Ta2V4O9 in P-3c1 / DFT-r2SCAN / ρ: 7.17 g/cm^3 / signed distance to the hull of all other phases (positive above): 6 meV atom⁻¹ / E_coh: 6.71 eV/atom
In12Ga4BiP15 in No. 115 / DFT-r2SCAN / ρ: 4.84 g/cm^3 / E_coh: 3.28 eV/atom
VW5Ir2Pt4 in No. 119 / DFT-r2SCAN / ρ: 19.83 g/cm^3 / E_coh: 7.07 eV/atom / DOS at the Fermi level: 0.551 per eV per atom
Sc6Nb3C8 in No. 162 / DFT (LDA) / ρ: 5.15 g/cm^3 / signed distance to the hull of all other phases (positive above): 30 meV atom⁻¹ / DOS at the Fermi level: 0.34 per eV per atom
La3Ag3Sb4 in No. 220 / r²SCAN+rVV10 / ρ: 7.72 g/cm^3 / signed distance to the hull of all other phases (positive above): 46 meV atom⁻¹ / E_coh: 4.23 eV/atom
BaTiN2 in Pbca / r²SCAN+rVV10 / ρ: 5.00 g/cm^3 / signed distance to the hull of all other phases (positive above): 34 meV atom⁻¹ / E_coh: 5.75 eV/atom
Ti6Si8TeS in No. 44 / DFT-r2SCAN / ρ: 4.46 g/cm^3 / E_coh: 5.12 eV/atom / DOS at the Fermi level: 0.312 per eV per atom
LaCuTe2 in No. 14 / r²SCAN+rVV10 / ρ: 6.85 g/cm^3 / signed distance to the hull of all other phases (positive above): 45 meV atom⁻¹ / E_coh: 4.53 eV/atom
La2NiCu2 in No. 63 / DFT-r2SCAN / ρ: 7.01 g/cm^3 / signed distance to the hull of all other phases (positive above): 10 meV atom⁻¹ / E_coh: 4.27 eV/atom / DOS at the Fermi level: 0.62 per eV per atom
4H-BaMnO3 / DFT-r2SCAN / ρ: 6.30 g/cm^3 / signed distance to the hull of all other phases (positive above): 13 meV atom⁻¹ / E_coh: 5.35 eV/atom; vs experimental value: BaMnO3 (β, hexagonal, P63/mmc): density = 6.11 g/cm³ (X-ray density)
La4Pt6O19 in I23 / DFT-r2SCAN / ρ: 9.05 g/cm^3 / signed distance to the hull of all other phases (positive above): -15 meV atom⁻¹ / E_coh: 5.36 eV/atom / DOS at the Fermi level: 0.33 per eV per atom
CsNbOF4 in No. 5 / rev-vdW-DF2 / ρ: 4.23 g/cm^3 / signed distance to the hull of all other phases (positive above): 16 meV atom⁻¹
NaLiSr4Co16Al12Si4 in No. 123 / DFT-r2SCAN / ρ: 4.85 g/cm^3 / signed distance to the hull of all other phases (positive above): 31 meV atom⁻¹ / E_coh: 4.32 eV/atom / DOS at the Fermi level: 0.29 per eV per atom
Ni2TiSn in No. 123 / DFT-r2SCAN / ρ: 8.12 g/cm^3 / signed distance to the hull of all other phases (positive above): 189 meV atom⁻¹ / E_coh: 4.61 eV/atom / DOS at the Fermi level: 0.40 per eV per atom; vs experimental value: Ni2TiSn (AlCu2Mn type, Fm-3m): density = 8.35 g/cm³ (powder, X-ray density)
CH3NH3TlGe2Br6 in No. 146 / r²SCAN+rVV10 / ρ: 4.01 g/cm^3 / E_coh: 3.24 eV/atom
CsSrHf6N9 in No. 149 / DFT-r2SCAN / ρ: 9.29 g/cm^3 / signed distance to the hull of all other phases (positive above): 39 meV atom⁻¹ / E_coh: 6.59 eV/atom
ScZrTe4 in No. 10 / r²SCAN+rVV10 / ρ: 5.86 g/cm^3 / signed distance to the hull of all other phases (positive above): 63 meV atom⁻¹ / E_coh: 4.45 eV/atom / DOS at the Fermi level: 0.36 per eV per atom
RuAu2Al2 in I4/mmm / DFT-r2SCAN / ρ: 12.15 g/cm^3 / signed distance to the hull of all other phases (positive above): -41 meV atom⁻¹ / E_coh: 4.63 eV/atom / DOS at the Fermi level: 0.17 per eV per atom
Bi2SiO5 in Cmc21 / DFT-r2SCAN / ρ: 7.82 g/cm^3 / signed distance to the hull of all other phases (positive above): 11 meV atom⁻¹ / E_coh: 4.91 eV/atom
Ta2O4(CO3) in P2/m / DFT-r2SCAN / ρ: 6.40 g/cm^3 / E_coh: 6.85 eV/atom
LaCuOTe in No. 11 / DFT-r2SCAN / ρ: 7.02 g/cm^3 / E_coh: 5.32 eV/atom
Sc6Ta3C8Br in P-3m1 / DFT-r2SCAN / ρ: 7.08 g/cm^3 / signed distance to the hull of all other phases (positive above): 37 meV atom⁻¹ / E_coh: 7.00 eV/atom / DOS at the Fermi level: 0.09 per eV per atom
Ti2CO in No. 123 / DFT-r2SCAN / ρ: 5.22 g/cm^3 / signed distance to the hull of all other phases (positive above): 91 meV atom⁻¹ / E_coh: 6.82 eV/atom / DOS at the Fermi level: 0.44 per eV per atom
BaHf6Ta2Sb4S24 in No. 2 / DFT-r2SCAN / ρ: 4.94 g/cm^3 / signed distance to the hull of all other phases (positive above): 28 meV atom⁻¹ / E_coh: 4.99 eV/atom